Calculations on As on Si's site next to interstitial N in diamond cubic Si (Fd-3m) (charge 0, Cs symmetry, local vibrational mode: the highest of 3) with HSE06 at r2SCAN's lattice yield a harmonic wavenumber (64-site cell, one k-point) of 1026 cm-1.